Formula  System  Functional  Remark  Total electron-impact ionization cross section at 15 eV [Å²]  Total electron-impact ionization cross section at 20 eV [Å²]  Total electron-impact ionization cross section at 30 eV [Å²]  Total electron-impact ionization cross section at 50 eV [Å²]  Total electron-impact ionization cross section at 70 eV [Å²]  Total electron-impact ionization cross section at 100 eV [Å²]
gaseous MnO3  name: manganese trioxide  binary-encounter-Bethe (BEB) theory on G0W0 levels//ωB97X-D3(BJ)  not checked against measurements  0.410  1.84  4.04  6.35  7.22  7.59
gaseous c-C4H2F6  name: 1,1,2,2,3,3-hexafluorocyclobutane  binary-encounter-Bethe (BEB) theory on G0W0 levels//ωB97X-D3(BJ)  not checked against measurements  0.218  1.72  5.84  10.6  12.7  13.6
gaseous IF5  name: iodine pentafluoride  binary-encounter-Bethe (BEB) theory on G0W0 levels//ωB97X-D3(BJ)  not checked against measurements  0.0695  1.19  4.11  7.40  8.82  9.49